| Formula | Space group | Case | Theory | Remark | Result |
|---|---|---|---|---|---|
| AsS₅Sc₆ | C2/m, no. 12 | Ti substituting for Sc (site 2 of 2), 16.7% Ti-doped | DFT-PBEsol | - | density of states within about 0.4 eV of the Fermi level 0.487 states/eV per atom |
| Mo₃Se₈Ti | P-6m2, no. 187 | I substituting for Se (site 2 of 4), substituted fraction x = 1/24 | MVS | - | density of states within about 0.4 eV of the Fermi level 0.314 states/eV per atom |
| PuZn2 | Fd-3m | - | PBEsol+SOC | - | density of states within about 0.4 eV of the Fermi level 1.606 states/eV per atom; largest spin moment on one atom 4.757 μB; largest orbital moment on one atom, in size 2.096 μB |
| (110) Ga₂PdRu surface | P4/mmm, no. 123 | 6.5 Å thin film | DFT-HSE06 | - | work function 4.73 eV |
| (110) AlMo surface | Fd-3m, no. 227 | 8.7 Å thin film | v2-sregTM | - | density of states within about 0.2 eV of the Fermi level 0.626 states/eV per atom |
| Ga₃In₄Sb₇ | Cm, no. 8 | neutral Sb-on-Ga antisite (site 1 of 3), 42 atoms per supercell | HISS | doubtful | net spin moment of the cell 0.491 μB; largest spin moment on one atom 0.062 μB |
| 1T-tantalum carbosulfide | - | 2D form, 2L | r2SCAN+rVV10 | - | cleavage energy 0.38 J/m2 |
| BaClN₃ | P2₁/m, no. 11 | - | DFT-PBEsol | - | electron effective mass 1.05 m_e |
| ordered InSe₀.₇₅S₀.₂₅ | Pm, no. 6 | neutral Se-site vacancy (site 1 of 3), 32-atom simulation cell, with respect to the elemental phases | DFT (LDA) | - | formation energy 2.12 eV |
| (110) NbNi surface | P4/mmm, no. 123 | 13.4 Å thin film | BEEF-vdW | - | surface energy 2.27 J/m2 |
| Sc2PdSi2 | - | (100) film, about 13 Å thick (on the ordered crystal's own axes), with Lu for the outermost Sc | DFT-HSE06 | - | density of states within about 0.2 eV of the Fermi level 0.451 states/eV per atom |
| (10-10) AlCo₅ surface | P-62m, no. 189 | 7.4 Å thin film | PBEsol+DMFT | - | largest lasting moment of a d shell in the paramagnet 1.124 μB; largest instantaneous moment of a d shell 1.677 μB; mass enhancement of the quasiparticles 2.740 |
| CrRh₇ | Fm-3m, no. 225 | neutral Rh-on-Cr antisite, 32-atom cell, Rh-rich growth conditions | DFT-PBEsol | - | formation energy 0.05 eV |
| ordered Cs₀.₅K₀.₅MgSb | P4mm, no. 99 | neutral Cs-on-K antisite, 24 atoms per supercell | PBEsol+D3(BJ) | - | calculated widest gap near the Fermi level 1.042 eV; calculated gap between filled and empty levels 1.042 eV |
| La₂OS₂ | - | thin film exposing the (010) face, slab thickness of about 8 Å, indexed in the ordered cell, S atoms nearest the surface replaced with Te | HISS | - | calculated smallest direct gap 1.559 eV |
| (11-20) ordered K₀.₅Na₀.₅CuTe surface | P-3m1, no. 164 | 8.8 Å thin film | SCAN+rVV10 | - | ionization potential 4.33 eV |